Relaxed structures from a DFT study of BH2 adsorbed on Rh(111) precovered with 1.3 hfac per nm²

They can include metastable forms and reference structures, such as a clean host or a free molecule. Learned potentials proposed many of the starting structures, and made any amorphous part.

A slab (BC10F12H4O4Rh100), relaxed in rev-vdW-DF2 with the first 50 atoms held:
131
Lattice="13.4753 0 0 -6.7377 11.67 0 0 0 25" pbc="T T F"
Rh 0 1.556 6
Rh 2.695 1.556 6
Rh 5.39 1.556 6
Rh 8.085 1.556 6
Rh 10.78 1.556 6
Rh -1.347 3.89 6
Rh 1.348 3.89 6
Rh 4.043 3.89 6
Rh 6.738 3.89 6
Rh 9.433 3.89 6
Rh -2.695 6.224 6
Rh 0 6.224 6
Rh 2.695 6.224 6
Rh 5.39 6.224 6
Rh 8.085 6.224 6
Rh -4.043 8.558 6
Rh -1.347 8.558 6
Rh 1.348 8.558 6
Rh 4.043 8.558 6
Rh 6.738 8.558 6
Rh -5.39 10.892 6
Rh -2.695 10.892 6
Rh 0 10.892 6
Rh 2.695 10.892 6
Rh 5.39 10.892 6
Rh 1.348 0.778 8.2
Rh 4.043 0.778 8.2
Rh 6.738 0.778 8.2
Rh 9.433 0.778 8.2
Rh 12.128 0.778 8.2
Rh 0 3.112 8.2
Rh 2.695 3.112 8.2
Rh 5.39 3.112 8.2
Rh 8.085 3.112 8.2
Rh 10.78 3.112 8.2
Rh -1.347 5.446 8.2
Rh 1.348 5.446 8.2
Rh 4.043 5.446 8.2
Rh 6.738 5.446 8.2
Rh 9.433 5.446 8.2
Rh -2.695 7.78 8.2
Rh 0 7.78 8.2
Rh 2.695 7.78 8.2
Rh 5.39 7.78 8.2
Rh 8.085 7.78 8.2
Rh -4.043 10.114 8.2
Rh -1.347 10.114 8.2
Rh 1.348 10.114 8.2
Rh 4.043 10.114 8.2
Rh 6.738 10.114 8.2
Rh 6.738 2.339 10.347
Rh 2.698 4.659 10.349
Rh -2.684 9.33 10.348
Rh 2.7 0.001 10.357
Rh 13.467 -0.001 10.352
Rh 1.359 2.332 10.351
Rh 4.06 2.32 10.393
Rh 9.417 2.336 10.409
Rh 12.118 2.33 10.357
Rh 0.004 4.677 10.353
Rh 5.388 4.68 10.352
Rh 8.086 4.675 10.372
Rh 10.76 4.654 10.37
Rh -1.345 6.995 10.357
Rh 1.351 7.013 10.4
Rh 4.038 7.005 10.373
Rh 6.757 6.988 10.393
Rh 9.432 6.993 10.36
Rh -5.372 9.322 10.384
Rh -0.004 9.31 10.412
Rh 2.687 9.339 10.374
Rh 5.392 9.33 10.361
Rh -1.342 11.664 10.351
Rh 1.347 11.662 10.357
Rh 4.013 11.657 10.392
Rh 0.007 1.564 12.533
Rh 2.691 1.553 12.523
Rh 8.077 1.624 12.531
Rh 10.793 1.556 12.525
Rh -1.332 3.886 12.525
Rh 6.702 3.937 12.509
Rh -2.664 6.206 12.544
Rh -0.011 6.213 12.52
Rh 5.401 6.255 12.524
Rh 4.076 8.569 12.519
Rh 6.748 8.584 12.52
Rh -5.415 10.921 12.523
Rh -2.718 10.938 12.509
Rh -0.041 10.893 12.549
Rh 5.399 10.913 12.527
Rh 5.406 1.583 12.594
Rh 1.307 3.864 12.587
Rh 4.059 3.89 12.582
Rh 9.45 3.901 12.586
Rh 2.703 6.245 12.597
Rh -4.047 8.643 12.551
Rh -1.389 8.568 12.589
Rh 1.33 8.562 12.589
Rh 8.103 6.252 12.756
Rh 2.683 10.909 12.752
B 2.678 4.675 13.977
O 6.831 1.302 14.236
H 2.683 6.128 14.236
O -2.799 8.282 14.246
C -2.996 6.917 14.463
C 0.294 11.611 14.469
O 9.08 4.177 14.566
O 1.638 8.875 14.57
C 9.025 6.628 14.677
C 1.751 11.318 14.671
C 8.444 5.318 14.764
C 2.307 9.998 14.761
H 2.678 4.288 15.121
H 9.047 0.455 15.162
H 8.475 7.437 15.175
F 6.457 4.094 15.301
F -0.757 6.819 15.323
F 4.266 8.727 15.304
F -1.947 11.466 15.325
C -2.036 6.429 15.563
C -0.649 11.149 15.594
F -2.037 5.089 15.701
C 7.213 5.158 15.672
F 6.411 6.251 15.68
C 3.527 9.808 15.676
F 4.353 10.881 15.695
F -0.589 9.829 15.826
F 6.415 0.117 16.748
F -2.396 6.964 16.757
F 7.617 4.939 16.942
F 3.112 9.588 16.942

A slab (BC10F12H4O4Rh100), relaxed in rev-vdW-DF2 with the first 50 atoms held:
131
Lattice="13.4753 0 0 -6.7377 11.67 0 0 0 25" pbc="T T F"
Rh 0 1.556 6
Rh 2.695 1.556 6
Rh 5.39 1.556 6
Rh 8.085 1.556 6
Rh 10.78 1.556 6
Rh -1.347 3.89 6
Rh 1.348 3.89 6
Rh 4.043 3.89 6
Rh 6.738 3.89 6
Rh 9.433 3.89 6
Rh -2.695 6.224 6
Rh 0 6.224 6
Rh 2.695 6.224 6
Rh 5.39 6.224 6
Rh 8.085 6.224 6
Rh -4.043 8.558 6
Rh -1.347 8.558 6
Rh 1.348 8.558 6
Rh 4.043 8.558 6
Rh 6.738 8.558 6
Rh -5.39 10.892 6
Rh -2.695 10.892 6
Rh 0 10.892 6
Rh 2.695 10.892 6
Rh 5.39 10.892 6
Rh 1.348 0.778 8.2
Rh 4.043 0.778 8.2
Rh 6.738 0.778 8.2
Rh 9.433 0.778 8.2
Rh 12.128 0.778 8.2
Rh 0 3.112 8.2
Rh 2.695 3.112 8.2
Rh 5.39 3.112 8.2
Rh 8.085 3.112 8.2
Rh 10.78 3.112 8.2
Rh -1.347 5.446 8.2
Rh 1.348 5.446 8.2
Rh 4.043 5.446 8.2
Rh 6.738 5.446 8.2
Rh 9.433 5.446 8.2
Rh -2.695 7.78 8.2
Rh 0 7.78 8.2
Rh 2.695 7.78 8.2
Rh 5.39 7.78 8.2
Rh 8.085 7.78 8.2
Rh -4.043 10.114 8.2
Rh -1.347 10.114 8.2
Rh 1.348 10.114 8.2
Rh 4.043 10.114 8.2
Rh 6.738 10.114 8.2
Rh 2.705 4.678 10.347
Rh 5.391 4.683 10.35
Rh -2.703 9.329 10.346
Rh 5.383 0.002 10.352
Rh 8.091 -0.001 10.352
Rh -1.329 2.318 10.392
Rh 1.348 2.342 10.363
Rh 4.003 2.325 10.398
Rh 6.732 2.339 10.354
Rh 9.44 2.341 10.384
Rh 0 4.67 10.364
Rh 8.086 4.672 10.371
Rh 10.766 4.651 10.371
Rh -1.35 6.992 10.352
Rh 1.344 6.998 10.353
Rh 4.061 7.003 10.353
Rh 6.762 6.998 10.424
Rh 9.43 6.993 10.361
Rh -0.032 9.32 10.396
Rh 2.695 9.334 10.355
Rh 5.402 9.335 10.378
Rh 8.078 9.31 10.398
Rh -4.052 11.666 10.355
Rh 4.067 11.652 10.391
Rh 6.737 11.661 10.364
Rh 8.072 1.539 12.519
Rh 10.781 1.549 12.522
Rh 5.385 1.563 12.524
Rh -1.353 3.906 12.521
Rh 6.703 3.875 12.518
Rh -2.659 6.206 12.546
Rh 0.002 6.25 12.512
Rh 5.387 6.226 12.526
Rh -4.024 8.623 12.537
Rh 1.331 8.569 12.525
Rh 4.003 8.554 12.522
Rh -5.367 10.888 12.549
Rh -2.663 10.938 12.508
Rh 0.01 10.912 12.526
Rh 2.68 10.901 12.527
Rh -0.003 1.628 12.558
Rh 2.67 1.555 12.599
Rh 1.331 3.938 12.586
Rh 4.072 3.894 12.584
Rh 9.433 3.875 12.582
Rh 2.704 6.286 12.584
Rh -1.37 8.575 12.602
Rh 6.741 8.562 12.574
Rh 8.103 6.21 12.744
Rh 5.393 10.902 12.765
B 2.702 4.696 13.978
H 1.431 4.018 14.229
O -2.798 8.274 14.249
O 1.234 1.267 14.252
C -3.004 6.912 14.467
C -5.704 11.575 14.48
O 9.134 4.167 14.566
O 6.43 8.84 14.563
C 9.014 6.613 14.666
C 6.315 11.282 14.686
C 8.463 5.29 14.756
C 5.759 9.962 14.764
H 3.05 4.876 15.121
H 8.437 7.418 15.138
H 12.495 0.412 15.188
F 6.534 3.981 15.298
F 3.811 8.677 15.307
F -3.463 11.403 15.332
F -0.784 6.869 15.376
C -2.053 6.424 15.575
C -4.764 11.124 15.611
F -1.999 5.082 15.677
C 7.236 5.09 15.661
F 6.384 6.137 15.652
C 4.543 9.761 15.68
F 3.713 10.829 15.707
F -4.853 9.809 15.882
F 1.664 0.124 16.751
F -2.459 6.91 16.775
F 7.646 4.902 16.935
F 4.967 9.539 16.943

A slab (BC10F12H4O4Rh100), relaxed in rev-vdW-DF2 with the first 50 atoms held:
131
Lattice="13.4753 0 0 -6.7377 11.67 0 0 0 25" pbc="T T F"
Rh 0 1.556 6
Rh 2.695 1.556 6
Rh 5.39 1.556 6
Rh 8.085 1.556 6
Rh 10.78 1.556 6
Rh -1.347 3.89 6
Rh 1.348 3.89 6
Rh 4.043 3.89 6
Rh 6.738 3.89 6
Rh 9.433 3.89 6
Rh -2.695 6.224 6
Rh 0 6.224 6
Rh 2.695 6.224 6
Rh 5.39 6.224 6
Rh 8.085 6.224 6
Rh -4.043 8.558 6
Rh -1.347 8.558 6
Rh 1.348 8.558 6
Rh 4.043 8.558 6
Rh 6.738 8.558 6
Rh -5.39 10.892 6
Rh -2.695 10.892 6
Rh 0 10.892 6
Rh 2.695 10.892 6
Rh 5.39 10.892 6
Rh 1.348 0.778 8.2
Rh 4.043 0.778 8.2
Rh 6.738 0.778 8.2
Rh 9.433 0.778 8.2
Rh 12.128 0.778 8.2
Rh 0 3.112 8.2
Rh 2.695 3.112 8.2
Rh 5.39 3.112 8.2
Rh 8.085 3.112 8.2
Rh 10.78 3.112 8.2
Rh -1.347 5.446 8.2
Rh 1.348 5.446 8.2
Rh 4.043 5.446 8.2
Rh 6.738 5.446 8.2
Rh 9.433 5.446 8.2
Rh -2.695 7.78 8.2
Rh 0 7.78 8.2
Rh 2.695 7.78 8.2
Rh 5.39 7.78 8.2
Rh 8.085 7.78 8.2
Rh -4.043 10.114 8.2
Rh -1.347 10.114 8.2
Rh 1.348 10.114 8.2
Rh 4.043 10.114 8.2
Rh 6.738 10.114 8.2
Rh 8.092 0.002 10.35
Rh 6.745 6.991 10.345
Rh 6.727 11.662 10.345
Rh 1.339 2.326 10.36
Rh 4.041 2.341 10.369
Rh 6.74 2.339 10.356
Rh 9.447 2.326 10.373
Rh 12.126 2.327 10.362
Rh -2.673 4.656 10.388
Rh -0.011 4.668 10.407
Rh 2.67 4.651 10.414
Rh 5.398 4.669 10.354
Rh 8.113 4.669 10.387
Rh -4.034 7.007 10.352
Rh -1.343 7.012 10.367
Rh 1.333 6.989 10.371
Rh 4.031 6.986 10.351
Rh -5.385 9.337 10.354
Rh -2.668 9.324 10.392
Rh 0.003 9.331 10.359
Rh 2.694 9.332 10.354
Rh 5.386 9.337 10.356
Rh -4.034 11.668 10.36
Rh -1.329 11.663 10.389
Rh 4.017 11.667 10.412
Rh 2.711 1.537 12.521
Rh 5.38 1.563 12.521
Rh 8.067 1.6 12.514
Rh -2.734 6.285 12.507
Rh 2.697 6.254 12.522
Rh 8.083 6.261 12.514
Rh 4.069 8.548 12.522
Rh -4.061 8.585 12.529
Rh 1.388 8.554 12.547
Rh 6.744 8.558 12.53
Rh -5.394 10.884 12.518
Rh -2.698 10.904 12.522
Rh 5.385 10.862 12.512
Rh 0.003 10.977 12.549
Rh 0.037 1.51 12.564
Rh 1.329 3.888 12.595
Rh 4.013 3.884 12.616
Rh 6.767 3.892 12.583
Rh 9.431 3.925 12.575
Rh -1.362 3.995 12.587
Rh 0.008 6.281 12.57
Rh 5.394 6.279 12.587
Rh 2.677 10.897 12.594
Rh 10.797 1.524 12.696
Rh -1.336 8.6 12.756
B 5.382 4.688 13.973
H 4.103 3.958 14.248
O 1.251 10.631 14.245
O -0.01 3.581 14.282
O 10.567 3.717 14.351
C -0.188 2.242 14.501
C 1.05 9.267 14.463
C 11.928 1.686 14.634
C 10.674 2.403 14.633
O -0.345 6.536 14.553
C -0.406 8.982 14.675
C -0.982 7.672 14.765
H 11.901 0.722 15.146
H 5.715 4.873 15.118
F 8.35 2.152 15.245
H -0.952 9.79 15.177
F 2.067 2.065 15.325
F -2.981 6.461 15.289
F 3.274 9.2 15.37
C 0.782 1.71 15.57
C 1.996 8.78 15.576
F 0.739 0.358 15.667
C 9.629 1.927 15.655
F 2.023 7.439 15.694
C -2.206 7.504 15.68
F -2.991 8.608 15.722
F 9.743 0.612 15.932
F 0.455 2.214 16.783
F 9.795 2.611 16.809
F 1.602 9.289 16.772
F -1.793 7.247 16.939

A slab (BC10F12H4O4Rh100), relaxed in rev-vdW-DF2 with the first 50 atoms held:
131
Lattice="13.4753 0 0 -6.7377 11.67 0 0 0 25" pbc="T T F"
Rh 0 1.556 6
Rh 2.695 1.556 6
Rh 5.39 1.556 6
Rh 8.085 1.556 6
Rh 10.78 1.556 6
Rh -1.347 3.89 6
Rh 1.348 3.89 6
Rh 4.043 3.89 6
Rh 6.738 3.89 6
Rh 9.433 3.89 6
Rh -2.695 6.224 6
Rh 0 6.224 6
Rh 2.695 6.224 6
Rh 5.39 6.224 6
Rh 8.085 6.224 6
Rh -4.043 8.558 6
Rh -1.347 8.558 6
Rh 1.348 8.558 6
Rh 4.043 8.558 6
Rh 6.738 8.558 6
Rh -5.39 10.892 6
Rh -2.695 10.892 6
Rh 0 10.892 6
Rh 2.695 10.892 6
Rh 5.39 10.892 6
Rh 1.348 0.778 8.2
Rh 4.043 0.778 8.2
Rh 6.738 0.778 8.2
Rh 9.433 0.778 8.2
Rh 12.128 0.778 8.2
Rh 0 3.112 8.2
Rh 2.695 3.112 8.2
Rh 5.39 3.112 8.2
Rh 8.085 3.112 8.2
Rh 10.78 3.112 8.2
Rh -1.347 5.446 8.2
Rh 1.348 5.446 8.2
Rh 4.043 5.446 8.2
Rh 6.738 5.446 8.2
Rh 9.433 5.446 8.2
Rh -2.695 7.78 8.2
Rh 0 7.78 8.2
Rh 2.695 7.78 8.2
Rh 5.39 7.78 8.2
Rh 8.085 7.78 8.2
Rh -4.043 10.114 8.2
Rh -1.347 10.114 8.2
Rh 1.348 10.114 8.2
Rh 4.043 10.114 8.2
Rh 6.738 10.114 8.2
Rh 10.772 -0.001 10.348
Rh 1.352 2.328 10.35
Rh 4.038 2.334 10.35
Rh 9.424 2.33 10.345
Rh 5.385 9.328 10.35
Rh 8.086 9.329 10.35
Rh -4.041 11.668 10.349
Rh 8.065 0.02 10.407
Rh -1.346 2.332 10.354
Rh 6.73 2.341 10.355
Rh 0.011 4.681 10.351
Rh 2.697 4.671 10.359
Rh 5.382 4.701 10.373
Rh 8.077 4.673 10.363
Rh 10.761 4.661 10.385
Rh -1.346 6.997 10.36
Rh 1.35 7.027 10.412
Rh 4.042 7.009 10.428
Rh 6.739 6.995 10.372
Rh 9.408 6.986 10.391
Rh -2.688 9.328 10.353
Rh 0.013 9.341 10.374
Rh 2.688 9.336 10.363
Rh -1.331 11.665 10.386
Rh 6.709 11.652 10.398
Rh 2.693 1.535 12.519
Rh 0.015 1.552 12.531
Rh 5.359 1.554 12.522
Rh 10.833 1.558 12.508
Rh -1.312 3.893 12.525
Rh 9.506 3.855 12.539
Rh -2.683 6.214 12.521
Rh -0.019 6.222 12.533
Rh -1.368 8.541 12.516
Rh 4.106 8.548 12.537
Rh -4.02 8.568 12.524
Rh 6.798 8.577 12.504
Rh -5.366 10.895 12.519
Rh -2.709 10.885 12.519
Rh 2.709 10.935 12.544
Rh 8.113 1.593 12.581
Rh 4.065 3.849 12.585
Rh 1.308 3.854 12.589
Rh 6.702 3.865 12.555
Rh 2.685 6.237 12.606
Rh 5.419 6.216 12.576
Rh -0.001 10.912 12.585
Rh 5.396 10.869 12.594
Rh 8.107 6.203 12.754
Rh 1.36 8.579 12.764
B 2.68 4.644 13.973
O 8.583 2.959 14.24
H 2.701 6.077 14.244
O 4.43 9.798 14.247
C 7.501 3.811 14.47
C 3.149 10.309 14.47
O 5.823 6.388 14.561
O 0.085 10.496 14.564
C 7.976 5.218 14.676
C 2.163 9.198 14.681
C 7.129 6.373 14.762
C 0.74 9.366 14.768
H 2.699 4.251 15.114
H 8.952 5.293 15.172
H 2.582 8.317 15.181
F 10.865 0.669 15.309
F 6.278 1.937 15.34
F -1.331 8.292 15.321
F 7.057 8.708 15.292
C 6.629 3.224 15.594
C 3.216 11.365 15.588
F 0.501 7.158 15.72
C 7.599 7.521 15.67
F 8.945 7.669 15.688
C -0.026 8.405 15.691
F 8.774 0.29 15.818
F 5.5 3.926 15.801
F 3.615 10.776 16.744
F 7.328 3.221 16.758
F 7.197 7.283 16.937
F -0.01 8.885 16.953
